DFT results

At the GGA-PBEsol level, a neutral Ba vacancy in BaSiF6 (Fm-3m) (32-atom cell) shows a net spin moment of the cell of 2 μB and a largest spin moment on one atom of 0.188 μB.